Crystal	Space group	Case	Method	Result
Pt₄YLaSi₄	#65	+1% uniaxial strain along [100], other dimensions held	GGA-PBEsol	theoretical band-gap energy 0.00 eV
IrSb3	Im-3	-0.8% uniaxial strain along [111]	MACE-MPA-0+D3(BJ) (machine-learned potential)	ΔE vs. the undeformed cell 0.752 meV atom⁻¹; uniaxial stress (tension positive) -1.200 GPa